Relaxed structures from a DFT study of these cases:
- an O vacancy with added H near the interface of amorphous HfO2 on amorphous SiO2
- an O vacancy near the interface of amorphous HfO2 on amorphous SiO2

They can include metastable forms and reference structures, such as a clean host or a free molecule. Learned potentials proposed many of the starting structures, and made any amorphous part.

A periodic cell (HHf40O149Si35, charge +2, net moment 1 μB), relaxed in r2SCAN:
225
Lattice="11 0 0 0 11 0 0 0 24.3671" pbc="T T T"
O 7.201 3.809 0.126
Hf 8.046 7.457 0.13
Si 8.07 2.427 0.186
Hf 3.379 10.716 0.215
O 1.368 3.219 0.502
O 1.029 8.658 0.845
O 7.04 1.343 0.889
Hf 4.387 7.556 0.879
O 9.397 2.788 1.108
O 6.256 8.109 1.135
Hf 10.854 4.408 1.189
O 1.722 0.297 1.324
O 9.107 8.881 1.291
Hf 7.273 10.164 1.367
Hf 10.834 10.482 1.533
O 3.619 9.318 1.848
O 4.091 0.905 1.852
O 8.62 6.334 1.872
O 8.96 0.217 1.996
Hf 2.4 2.126 2.03
O 0.702 5.866 2.253
O 4.158 3.397 2.503
O 3.444 6.724 2.459
Hf 5.7 1.983 2.687
O 5.93 10.823 2.913
O 0.075 1.202 3.019
O 7.387 3.058 2.991
Hf 9.193 1.89 3.139
Hf 1.544 7.64 3.08
O 0.066 9.106 3.069
O 9.803 4.158 3.194
Hf 9.249 8.07 3.185
O 7.509 9.015 3.152
O 1.373 3.412 3.26
Hf 7.896 5.027 3.296
Hf 3.803 10.487 3.459
Hf 4.008 5.132 3.652
O 5.969 5.513 3.664
O 2.587 1.046 3.887
Hf 0.371 4.961 4.338
O 10.846 7.039 4.334
O 8.097 0.575 4.383
O 2.758 8.763 4.371
O 8.28 6.649 4.515
O 5.3 1.713 4.596
O 2.163 5.965 4.568
Hf 6.788 9.954 4.709
Hf 1.1 1.896 4.935
O 9.966 2.263 5.189
O 4.782 10.121 5.154
O 3.897 3.9 5.31
O 9.085 9.087 5.264
O 7.604 4.372 5.514
O 4.435 6.307 5.521
O 6.151 8.135 5.541
O 0.313 0.093 5.721
O 1.292 3.809 5.753
Hf 6.514 6.167 5.803
Hf 9.245 0.221 5.999
O 10.129 5.226 6.034
Hf 4.039 8.353 5.972
Hf 9.755 7.283 6.125
Hf 4.446 2.205 6.307
Hf 2.751 5.157 6.539
O 2.45 1.621 6.594
Hf 9.048 3.526 6.612
O 8.209 1.649 7.05
O 8.043 6.801 7.121
O 0.438 8.004 7.056
O 2.804 9.712 7.303
Hf 0.819 10.023 7.309
O 3.204 7.035 7.442
O 5.023 0.521 7.468
O 5.869 2.948 7.619
H 6.093 9.004 7.662
O 5.166 8.772 7.828
O 9.727 10.312 7.757
O 3.393 3.712 7.931
O 10.959 3.03 7.971
O 1.249 5.498 7.981
O 5.82 5.79 8.054
Hf 6.713 1.178 8.397
Hf 1.812 2.262 8.456
O 8.741 4.198 8.519
O 0.865 0.479 8.705
Hf 1.672 7.382 8.737
Hf 4.02 10.406 8.93
Hf 7.811 6.06 8.992
Hf 5.067 4.06 9.245
Hf 10.822 4.62 9.214
O 9.803 6.472 9.264
O 3.366 1.293 9.45
Hf 4.876 7.348 9.396
O 0.455 8.936 9.484
O 3.237 8.527 9.574
O 6.101 10.46 9.562
O 8.46 1.263 9.661
O 6.917 7.667 9.739
Hf 10.033 10.89 9.727
O 3.802 5.789 9.931
O 5.986 2.256 10.057
O 1.372 3.519 10.234
O 6.823 4.705 10.234
O 1.102 6.284 10.465
Hf 7.991 3.044 10.64
O 9.071 9.303 10.616
O 9.863 3.757 10.915
Hf 10.441 7.709 10.866
O 3.965 3.641 11.008
Hf 7.068 9.363 11.023
O 10.826 0.893 11.169
O 3.907 10.585 11.231
O 5.117 8.316 11.289
Hf 4.16 1.674 11.422
Hf 2.558 5.062 11.489
O 8.979 6.684 11.848
Hf 0.272 2.612 11.907
O 7.363 10.962 12.082
Si 4.196 9.318 12.206
O 2.355 1.877 12.336
O 7.842 2.502 12.475
O 0.387 7.928 12.54
O 5.434 1.573 12.886
O 1.061 4.355 12.949
Si 7.011 1.215 13.04
O 3.484 5.925 12.986
O 7.289 8.237 12.955
O 2.957 8.715 13.032
Si 8.426 7.076 13.3
O 5.269 9.768 13.369
O 0.325 1.928 13.783
Si 1.85 1.438 13.866
O 1.999 10.871 14.012
O 7.742 5.887 14.14
Si 0.097 7.639 14.101
Si 6.189 8.681 14.143
O 9.674 4.197 14.231
O 9.492 7.823 14.267
Si 0.267 4.589 14.417
Si 4.332 6.059 14.359
O 5.371 7.326 14.362
Si 2.344 9.368 14.406
O 7.484 0.883 14.539
O 5.08 4.633 14.574
O 0.477 6.17 14.609
O 2.817 2.197 14.882
O 0.999 8.669 14.937
Si 8.433 4.788 15.133
O 7.083 9.367 15.292
O 3.436 9.323 15.592
O 7.243 3.836 15.716
O 3.486 6.326 15.728
Si 7.678 10.847 15.748
O 0.729 3.894 15.79
Si 5.625 3.941 15.95
O 4.964 2.488 16.257
O 9.203 10.899 16.31
Si 3.417 2.032 16.381
O 9.174 5.466 16.398
O 3.116 0.54 16.891
O 0.309 1.45 16.856
O 6.762 0.3 16.983
Si 0.904 2.967 17.105
Si 3.364 9.97 17.081
O 5.097 4.867 17.19
Si 4.229 6.25 17.182
O 2.507 2.951 17.359
O 5.351 7.399 17.403
Si 10.03 0.658 17.497
O 4.739 9.866 17.846
Si 8.962 5.733 17.977
O 2.341 9.109 17.99
O 7.673 6.623 18.169
Si 6.173 10.429 18.19
O 9.163 1.809 18.273
O 3.122 6.529 18.33
O 0.157 3.516 18.436
O 7.045 9.103 18.525
O 10.239 6.505 18.574
Si 6.481 7.581 18.553
O 10.43 10.594 18.66
O 8.694 4.346 18.756
Si 9.701 3.131 19.058
Si 2.604 7.903 19.058
O 6.054 0.389 19.456
O 1.244 7.601 19.816
Si 10.706 7.201 19.947
O 5.941 7.161 20.026
Si 9.92 10.175 20.149
O 3.658 8.385 20.206
O 9.873 8.563 20.26
O 8.459 10.785 20.454
Si 7.075 0.58 20.666
O 9.75 2.922 20.68
O 7.282 2.161 20.825
Si 4.763 7.565 21.061
O 10.558 6.137 21.177
O 10.918 10.801 21.273
Si 8.443 2.916 21.641
O 4.032 6.26 21.69
O 6.336 0.022 21.979
O 7.909 4.391 22.027
O 5.437 8.519 22.215
O 1.069 1.775 22.608
Si 0.447 0.256 22.716
O 2.697 4.051 22.704
O 5.309 4.21 22.699
Si 10.699 6.496 22.749
Si 3.963 5.112 22.844
O 1.079 7.396 22.846
Si 6.162 9.771 22.939
O 8.632 2.105 23.057
O 1.721 10.184 23.087
Si 6.782 4.678 23.163
O 9.481 7.408 23.201
Si 2.108 2.725 23.423
O 6.808 6.21 23.587
Si 1.648 8.595 23.721
O 7.55 9.389 23.701
O 10.731 5.232 23.798
O 3.272 8.577 23.861
O 10.493 0.019 23.973
O 3.228 1.744 24.055
O 5.34 10.342 24.241
O 3.956 5.865 24.272

A periodic cell (HHf40O149Si35, charge +1), relaxed in r2SCAN:
225
Lattice="11 0 0 0 11 0 0 0 24.3671" pbc="T T T"
O 7.209 3.834 0.115
Si 8.073 2.45 0.189
Hf 8.054 7.475 0.15
Hf 3.39 10.746 0.19
O 1.429 3.191 0.502
O 1.004 8.684 0.793
O 7.044 1.368 0.895
Hf 4.384 7.583 0.903
O 9.411 2.82 1.085
Hf 10.913 4.397 1.201
O 6.258 8.116 1.156
O 1.715 0.309 1.256
O 9.112 8.908 1.299
Hf 7.284 10.189 1.401
Hf 10.835 10.478 1.483
O 4.056 0.936 1.845
O 8.6 6.372 1.881
O 3.596 9.326 1.859
O 8.995 0.252 1.968
Hf 2.327 2.09 2.098
O 0.722 5.888 2.249
O 4.148 3.403 2.521
O 3.446 6.735 2.472
Hf 5.693 2.007 2.693
O 0.146 1.314 2.928
O 5.91 10.858 2.914
O 7.402 3.073 2.977
O 0.091 9.134 3.047
Hf 9.215 1.92 3.128
Hf 1.551 7.658 3.102
O 9.817 4.2 3.167
Hf 9.251 8.116 3.212
O 7.535 9.091 3.179
O 1.404 3.475 3.283
Hf 7.898 5.051 3.292
Hf 3.812 10.496 3.464
Hf 3.999 5.131 3.661
O 5.963 5.515 3.663
O 2.573 1.032 3.919
O 8.129 0.612 4.341
Hf 0.372 4.995 4.349
O 10.857 7.068 4.336
O 2.759 8.779 4.387
O 8.282 6.667 4.514
O 5.306 1.729 4.604
O 2.164 5.994 4.589
Hf 6.759 9.999 4.777
Hf 1.084 1.93 4.962
O 9.985 2.335 5.146
O 9.131 9.076 5.244
O 4.756 10.151 5.185
O 3.881 3.902 5.317
O 7.612 4.395 5.498
O 4.436 6.306 5.538
O 6.137 8.146 5.516
O 0.278 0.12 5.641
O 1.29 3.841 5.772
Hf 6.516 6.183 5.801
Hf 9.147 0.237 6.033
O 10.142 5.269 6.034
Hf 4.042 8.359 5.988
Hf 9.751 7.321 6.136
Hf 4.433 2.206 6.315
O 2.418 1.62 6.598
Hf 9.07 3.566 6.587
Hf 2.756 5.164 6.559
O 8.266 1.729 7.065
O 8.042 6.812 7.125
O 0.445 8.033 7.062
Hf 0.825 10.07 7.198
O 2.795 9.681 7.312
O 4.92 0.541 7.507
O 3.231 7.033 7.481
O 5.886 2.905 7.598
H 6.08 9.096 7.643
O 9.783 10.281 7.74
O 5.17 8.781 7.822
O 3.397 3.693 7.932
O 10.98 3.042 7.973
O 1.25 5.525 7.989
O 5.827 5.768 8.041
Hf 6.741 1.06 8.282
Hf 1.808 2.249 8.472
O 8.765 4.208 8.501
O 0.885 0.452 8.661
Hf 1.656 7.424 8.733
Hf 7.803 6.035 8.984
Hf 3.991 10.403 8.951
Hf 5.089 4.008 9.241
Hf 10.825 4.626 9.215
O 9.791 6.468 9.283
Hf 4.864 7.336 9.37
O 3.324 1.283 9.492
O 8.441 1.164 9.627
O 3.223 8.517 9.598
O 0.432 8.934 9.552
O 6.062 10.429 9.569
Hf 10.071 10.804 9.703
O 6.897 7.621 9.763
O 3.829 5.767 9.946
O 5.964 2.204 10.048
O 1.377 3.531 10.243
O 6.841 4.644 10.206
O 1.106 6.288 10.465
Hf 7.988 2.951 10.578
O 9.055 9.263 10.629
O 9.851 3.718 10.887
Hf 10.433 7.678 10.892
O 3.97 3.627 11.012
Hf 7.049 9.346 11
O 10.839 0.895 11.109
O 5.105 8.304 11.295
O 3.891 10.578 11.256
Hf 4.186 1.665 11.418
Hf 2.567 5.054 11.471
Hf 0.269 2.6 11.884
O 8.981 6.649 11.889
O 7.337 10.918 12.104
Si 4.184 9.301 12.211
O 2.36 1.872 12.335
O 7.864 2.452 12.434
O 0.381 7.911 12.568
O 5.443 1.572 12.908
O 1.037 4.35 12.945
Si 7.014 1.195 13.034
O 3.472 5.906 12.998
O 7.276 8.219 12.964
O 2.944 8.696 13.04
Si 8.415 7.067 13.324
O 5.242 9.752 13.389
Si 1.843 1.425 13.848
O 0.315 1.909 13.764
O 1.981 10.856 14.014
Si 0.084 7.625 14.123
Si 6.176 8.669 14.143
O 9.654 4.184 14.246
O 7.728 5.888 14.18
O 9.479 7.819 14.293
Si 0.251 4.575 14.408
Si 4.321 6.048 14.365
O 5.359 7.314 14.378
Si 2.33 9.355 14.408
O 7.492 0.884 14.541
O 5.074 4.623 14.588
O 0.455 6.154 14.632
O 2.803 2.175 14.885
O 0.992 8.653 14.958
Si 8.424 4.779 15.152
O 7.067 9.363 15.295
O 3.423 9.317 15.596
O 7.235 3.825 15.738
O 3.479 6.312 15.74
Si 7.672 10.841 15.743
O 0.717 3.873 15.78
Si 5.616 3.93 15.96
O 4.952 2.477 16.264
O 9.2 10.884 16.302
Si 3.405 2.02 16.38
O 9.17 5.45 16.419
O 3.111 0.532 16.908
O 0.304 1.433 16.855
O 6.769 0.297 16.989
Si 0.894 2.954 17.096
Si 3.362 9.961 17.082
O 5.088 4.852 17.205
Si 4.226 6.24 17.191
O 2.496 2.942 17.357
O 5.352 7.384 17.409
Si 10.024 0.641 17.489
O 4.745 9.854 17.835
Si 8.957 5.717 17.996
O 2.343 9.104 18
O 7.668 6.606 18.193
Si 6.176 10.42 18.189
O 9.161 1.791 18.273
O 3.125 6.525 18.344
O 0.148 3.503 18.43
O 7.05 9.093 18.517
O 10.231 6.491 18.598
Si 6.479 7.574 18.56
O 10.418 10.568 18.644
O 8.687 4.327 18.768
Si 9.697 3.112 19.06
Si 2.605 7.9 19.069
O 6.05 0.365 19.466
O 1.241 7.592 19.819
O 5.936 7.172 20.036
Si 10.705 7.193 19.966
Si 9.92 10.17 20.143
O 3.655 8.393 20.214
O 9.877 8.558 20.274
O 8.457 10.774 20.451
Si 7.076 0.573 20.671
O 9.752 2.906 20.68
O 7.287 2.156 20.808
Si 4.764 7.582 21.076
O 10.559 6.134 21.198
O 10.931 10.822 21.235
Si 8.44 2.912 21.638
O 4.03 6.279 21.699
O 6.347 0.033 21.995
O 7.911 4.392 22.008
O 5.443 8.543 22.216
O 1.055 1.798 22.596
Si 0.46 0.267 22.685
O 2.71 4.064 22.71
O 5.32 4.237 22.694
Si 10.73 6.492 22.771
O 1.109 7.396 22.822
Si 3.97 5.13 22.857
Si 6.175 9.782 22.961
O 1.732 10.193 23.038
O 8.617 2.108 23.055
Si 6.796 4.702 23.152
O 9.517 7.397 23.246
Si 2.143 2.708 23.401
O 6.836 6.238 23.558
Si 1.658 8.614 23.691
O 7.561 9.398 23.714
O 10.787 5.222 23.807
O 10.489 0.01 23.924
O 3.286 1.684 23.889
O 3.28 8.597 23.859
O 3.972 5.888 24.28
O 5.357 10.344 24.265

A periodic cell (HHf40O149Si35, charge +3), relaxed in r2SCAN:
225
Lattice="11 0 0 0 11 0 0 0 24.3671" pbc="T T T"
O 7.141 3.75 0.108
Si 8.068 2.405 0.157
Hf 3.317 10.673 0.245
O 1.274 3.234 0.576
O 0.878 8.716 0.626
O 7.04 1.296 0.857
Hf 4.352 7.537 0.89
O 9.365 2.777 1.109
O 6.245 8.073 1.148
Hf 10.749 4.487 1.156
O 9.116 8.799 1.16
Hf 7.306 10.087 1.347
O 1.679 0.22 1.377
Hf 10.82 10.367 1.419
O 8.662 6.16 1.738
O 4.056 0.825 1.899
O 3.531 9.249 1.892
O 8.985 0.158 2.045
Hf 2.312 2.062 2.082
O 0.565 5.925 2.295
Hf 5.715 1.922 2.507
O 4.209 3.32 2.483
O 3.428 6.668 2.485
Hf 9.377 7.77 2.929
O 6.004 10.762 2.891
O 0.176 1.347 3.025
O 7.402 2.953 2.985
O 0.084 8.989 2.976
Hf 9.248 1.855 3.146
O 7.711 8.9 3.099
O 9.809 4.096 3.224
Hf 1.647 7.613 3.244
Hf 7.86 4.923 3.336
O 1.528 3.473 3.361
Hf 3.818 10.419 3.517
Hf 3.977 5.033 3.659
O 5.946 5.423 3.674
O 2.671 1.029 3.986
Hf 0.34 4.957 4.369
O 8.352 6.627 4.421
O 10.86 7.079 4.415
O 8.03 0.552 4.516
O 2.789 8.787 4.462
O 2.142 5.971 4.585
Hf 6.943 9.746 4.643
O 5.506 1.835 4.652
H 6.414 1.557 4.897
Hf 1.154 1.927 5.003
O 4.931 10.088 5.124
O 9.982 2.239 5.229
O 3.844 3.837 5.304
O 7.64 4.334 5.468
O 6.18 8.011 5.471
O 4.427 6.24 5.582
O 8.809 9.24 5.612
O 0.34 0.099 5.795
O 1.249 3.833 5.807
Hf 6.481 6.079 5.849
Hf 9.328 0.266 6.067
O 10.106 5.24 6.068
Hf 9.713 7.308 6.132
Hf 4.155 8.367 6.101
Hf 4.397 2.271 6.472
Hf 2.72 5.171 6.569
O 2.434 1.66 6.676
Hf 9.078 3.522 6.678
O 8.144 1.631 7.062
O 8.029 6.728 7.096
O 0.366 8.038 7.081
O 2.788 9.819 7.296
O 5.117 0.558 7.419
O 3.099 7.067 7.389
Hf 0.815 10.02 7.441
O 5.853 3.026 7.686
O 9.71 10.452 7.847
O 3.407 3.728 7.926
O 5.1 8.79 7.861
O 10.912 3.037 7.993
O 1.242 5.482 8.015
O 5.815 5.828 8.06
Hf 6.69 1.265 8.515
Hf 1.787 2.272 8.558
O 8.71 4.22 8.55
O 0.857 0.516 8.82
Hf 1.669 7.373 8.789
Hf 4.061 10.37 8.889
Hf 7.81 6.115 9.016
Hf 10.799 4.648 9.245
O 9.804 6.508 9.249
Hf 5.046 4.152 9.314
Hf 4.906 7.432 9.341
O 3.433 1.336 9.4
O 0.455 8.952 9.475
O 3.187 8.544 9.591
O 6.126 10.553 9.599
O 8.455 1.382 9.72
O 6.948 7.725 9.749
Hf 9.989 10.994 9.821
O 3.772 5.849 9.901
O 5.981 2.351 10.127
O 1.348 3.538 10.254
O 6.803 4.796 10.277
O 1.067 6.289 10.49
Hf 7.97 3.144 10.727
O 9.073 9.362 10.65
Hf 10.416 7.751 10.87
O 3.935 3.688 11.027
O 9.85 3.834 10.964
Hf 7.058 9.409 11.052
O 5.115 8.378 11.245
O 3.879 10.62 11.208
O 10.794 0.961 11.264
Hf 4.136 1.695 11.418
Hf 2.563 5.125 11.516
O 8.947 6.715 11.812
Hf 0.256 2.688 11.979
O 7.394 0.01 12.112
Si 4.175 9.349 12.177
O 2.335 1.918 12.334
O 7.804 2.564 12.542
O 0.365 7.924 12.541
O 5.408 1.578 12.876
O 1.096 4.408 12.986
O 3.513 5.974 12.99
O 7.271 8.254 12.954
O 2.933 8.736 12.99
Si 6.987 1.248 13.07
Si 8.402 7.081 13.278
O 5.261 9.781 13.338
O 0.341 1.98 13.835
Si 1.86 1.467 13.873
O 2.002 10.898 13.974
O 7.734 5.86 14.082
Si 0.074 7.659 14.108
Si 6.178 8.712 14.146
O 9.707 4.216 14.225
O 9.465 7.815 14.255
Si 4.352 6.077 14.374
O 5.382 7.35 14.395
Si 2.321 9.39 14.366
Si 0.292 4.629 14.459
O 7.422 0.929 14.581
O 5.092 4.643 14.57
O 0.483 6.21 14.65
O 2.845 2.213 14.878
O 0.965 8.723 14.911
Si 8.433 4.789 15.1
O 7.071 9.41 15.288
O 3.423 9.324 15.537
O 7.256 3.832 15.695
O 3.491 6.319 15.735
O 0.748 3.93 15.829
Si 7.695 10.875 15.759
Si 5.638 3.931 15.937
O 4.995 2.469 16.239
O 9.248 10.937 16.24
Si 3.444 2.026 16.375
O 9.15 5.501 16.358
O 3.122 0.534 16.87
O 0.348 1.46 16.858
Si 3.383 9.961 17.029
O 6.871 0.294 17.067
Si 0.943 2.974 17.124
O 5.099 4.84 17.185
Si 4.218 6.215 17.195
O 2.548 2.951 17.36
Si 10.048 0.673 17.461
O 5.325 7.367 17.456
O 4.794 9.852 17.717
Si 8.962 5.745 17.942
O 2.383 9.095 17.955
O 9.19 1.825 18.245
O 7.653 6.589 18.188
Si 6.189 10.395 18.201
O 3.093 6.485 18.329
O 0.206 3.507 18.467
O 10.236 6.555 18.497
Si 6.465 7.539 18.593
O 7.026 9.061 18.584
O 10.394 10.584 18.621
O 8.742 4.357 18.729
Si 9.73 3.135 19.043
Si 2.605 7.887 19.023
O 5.987 0.324 19.484
O 1.232 7.632 19.776
Si 10.698 7.22 19.883
O 5.936 7.103 20.071
Si 9.892 10.183 20.114
O 3.66 8.357 20.18
O 9.868 8.572 20.251
O 8.425 10.772 20.448
Si 7.034 0.555 20.664
O 9.73 2.915 20.667
O 7.25 2.136 20.807
O 10.542 6.117 21.085
Si 4.735 7.532 21.061
O 10.896 10.844 21.222
Si 8.418 2.892 21.608
O 3.986 6.247 21.714
O 6.306 0.031 22.005
O 7.858 4.354 22.016
O 5.382 8.507 22.22
O 1.042 1.813 22.619
Si 10.691 6.491 22.647
Si 0.44 0.287 22.657
O 5.237 4.16 22.699
O 1.062 7.411 22.705
O 2.637 4.057 22.775
Si 3.915 5.098 22.863
Si 6.094 9.766 22.933
O 8.627 2.09 23.035
O 1.74 10.228 22.995
Si 6.718 4.617 23.137
O 9.434 7.362 23.094
Si 2.036 2.744 23.5
O 6.732 6.156 23.553
Si 1.612 8.62 23.579
O 10.743 5.262 23.743
O 7.495 9.357 23.672
O 10.485 0.035 23.918
O 3.218 8.566 23.87
O 3.125 1.75 24.184
O 3.939 5.853 24.294
O 5.285 10.308 24.259
Hf 7.993 7.416 24.363

A periodic cell (HHf40O149Si35, charge +3), relaxed in r2SCAN:
225
Lattice="11 0 0 0 11 0 0 0 24.3671" pbc="T T T"
Si 8.14 2.432 0.212
O 7.206 3.776 0.154
Hf 3.323 10.734 0.295
O 1.324 3.076 0.447
O 0.966 8.697 0.548
O 7.166 1.292 0.938
Hf 4.38 7.6 0.914
O 9.453 2.838 1.141
O 9.19 8.825 1.104
O 6.267 8.121 1.169
Hf 10.834 10.29 1.194
O 1.589 0.351 1.331
Hf 0.002 4.433 1.269
Hf 7.387 10.126 1.369
O 8.513 6.231 1.689
O 4.022 0.884 1.946
O 9.188 0.215 2.034
O 3.459 9.315 2.011
Hf 2.274 2.16 2.125
O 0.241 6.277 2.342
O 4.198 3.339 2.486
O 3.391 6.747 2.471
Hf 5.712 1.932 2.684
O 1.603 4.115 2.76
Hf 9.541 7.714 2.837
O 0.16 9.09 2.91
O 5.998 10.697 2.89
O 7.433 2.978 3.037
Hf 9.268 1.917 3.145
O 7.864 8.931 3.08
O 0.32 1.861 3.151
O 9.796 4.187 3.242
Hf 7.825 5.006 3.218
Hf 1.709 7.798 3.248
Hf 3.861 5.053 3.551
Hf 3.864 10.557 3.602
O 5.889 5.426 3.653
O 2.548 1.079 4.007
Hf 0.283 5.152 4.311
O 8.11 0.494 4.442
O 8.427 6.618 4.353
O 10.893 7.281 4.528
O 5.177 1.649 4.562
O 2.121 6.087 4.58
O 2.812 8.898 4.554
Hf 6.992 9.719 4.59
Hf 1.038 1.842 5.132
O 9.9 2.206 5.279
O 3.818 3.911 5.26
O 4.973 10.108 5.258
O 6.141 7.983 5.374
O 1.242 3.829 5.522
O 7.576 4.346 5.479
O 4.379 6.26 5.606
O 8.706 9.255 5.741
Hf 6.419 6.054 5.794
O 0.261 0.065 5.86
Hf 9.231 0.289 6.11
O 10.091 5.27 6.056
Hf 9.654 7.356 6.141
Hf 4.134 8.323 6.098
Hf 4.384 2.313 6.302
Hf 2.677 5.2 6.527
H 5.12 10.847 6.508
Hf 9.024 3.565 6.614
O 2.458 1.674 6.681
O 8.072 1.642 7.089
O 7.958 6.702 7.061
O 0.302 8.044 7.154
O 5.092 0.471 7.314
O 3.08 7.059 7.425
O 2.716 9.832 7.378
Hf 0.736 10.015 7.527
O 5.759 2.943 7.68
O 10.987 3.039 7.918
O 3.346 3.785 7.91
O 5.049 8.789 7.874
O 9.665 10.477 7.914
O 1.185 5.496 7.96
O 5.761 5.797 8.055
O 8.72 4.198 8.526
Hf 6.668 1.252 8.557
Hf 1.813 2.263 8.573
Hf 1.61 7.357 8.783
O 0.841 0.529 8.897
Hf 7.777 6.091 8.976
Hf 3.971 10.292 8.968
Hf 10.784 4.621 9.211
Hf 4.994 4.121 9.285
O 9.767 6.488 9.254
Hf 4.876 7.386 9.331
O 3.494 1.31 9.374
O 0.418 8.956 9.531
O 3.142 8.496 9.633
O 6.072 10.545 9.59
O 8.411 1.378 9.722
O 6.916 7.696 9.74
O 3.752 5.823 9.926
Hf 9.947 10.967 9.883
O 5.971 2.352 10.137
O 1.329 3.512 10.249
O 6.778 4.779 10.242
O 1.033 6.25 10.471
Hf 7.955 3.155 10.727
O 9.031 9.315 10.678
O 9.843 3.819 10.947
Hf 10.384 7.706 10.895
O 3.9 3.655 11.019
Hf 7.017 9.377 11.059
O 5.084 8.357 11.236
O 3.818 10.586 11.223
O 10.706 0.948 11.335
Hf 4.12 1.673 11.418
Hf 2.543 5.106 11.522
O 8.937 6.669 11.854
Hf 0.239 2.678 11.988
O 7.378 0.005 12.074
Si 4.147 9.316 12.188
O 2.313 1.886 12.329
O 7.78 2.561 12.536
O 0.367 7.878 12.551
O 5.391 1.555 12.866
Si 6.975 1.234 13.048
O 1.074 4.396 12.992
O 3.492 5.94 13.003
O 7.264 8.236 12.957
O 2.931 8.701 13.03
Si 8.396 7.067 13.311
O 5.261 9.765 13.315
O 0.336 1.97 13.846
Si 1.85 1.442 13.878
O 1.994 10.871 13.985
O 7.725 5.869 14.143
Si 0.074 7.637 14.123
Si 6.162 8.694 14.143
O 9.689 4.207 14.233
O 9.466 7.818 14.267
Si 4.337 6.055 14.384
O 5.356 7.338 14.374
Si 2.323 9.37 14.403
Si 0.276 4.608 14.471
O 7.406 0.904 14.553
O 5.089 4.629 14.581
O 0.47 6.188 14.674
O 2.848 2.18 14.876
O 0.965 8.697 14.931
Si 8.43 4.775 15.135
O 7.05 9.393 15.283
O 3.429 9.313 15.571
O 7.251 3.809 15.708
Si 7.671 10.865 15.744
O 0.734 3.893 15.83
O 3.495 6.308 15.754
Si 5.635 3.918 15.951
O 4.987 2.458 16.246
O 9.222 10.936 16.215
Si 3.441 2.007 16.38
O 9.16 5.456 16.4
O 3.136 0.516 16.887
O 0.339 1.419 16.864
O 6.83 0.293 17.036
Si 0.929 2.937 17.126
Si 3.393 9.946 17.071
O 5.107 4.83 17.199
Si 4.243 6.215 17.208
O 2.534 2.927 17.357
O 5.368 7.359 17.432
Si 10.036 0.622 17.456
O 4.79 9.839 17.792
Si 8.965 5.683 17.989
O 2.386 9.082 17.99
O 7.672 6.556 18.225
Si 6.211 10.389 18.203
O 9.204 1.755 18.293
O 3.14 6.491 18.358
O 0.193 3.473 18.465
O 7.078 9.058 18.527
O 10.248 6.453 18.572
Si 6.497 7.543 18.581
O 10.347 10.467 18.555
O 8.717 4.283 18.747
Si 9.734 3.083 19.071
Si 2.619 7.875 19.062
O 6.066 0.31 19.495
O 1.24 7.585 19.786
Si 10.719 7.144 19.944
O 5.952 7.156 20.064
Si 9.917 10.106 20.082
O 3.652 8.354 20.234
O 9.874 8.499 20.275
O 8.479 10.723 20.5
Si 7.097 0.534 20.691
O 9.78 2.895 20.697
O 7.325 2.113 20.828
Si 4.77 7.554 21.089
O 0.022 10.787 21.072
O 10.603 6.06 21.166
Si 8.473 2.878 21.649
O 4.062 6.251 21.748
O 6.33 0.054 22.025
O 7.906 4.341 22.04
O 5.427 8.536 22.236
Si 0.541 0.258 22.507
O 1.155 1.772 22.463
Si 10.817 6.441 22.727
O 1.172 7.395 22.663
O 2.715 4.053 22.775
O 5.292 4.152 22.755
Si 3.979 5.105 22.902
O 1.824 10.211 22.923
Si 6.101 9.806 22.971
O 8.677 2.1 23.085
Si 6.775 4.617 23.167
O 9.54 7.281 23.193
Si 2.133 2.674 23.401
O 6.768 6.173 23.516
Si 1.719 8.621 23.508
O 7.515 9.404 23.697
O 10.523 10.992 23.718
O 10.978 5.264 23.857
O 3.304 8.609 23.888
O 3.25 1.669 24.015
O 4.001 5.892 24.327
Hf 8.001 7.439 24.338
O 5.291 10.338 24.297
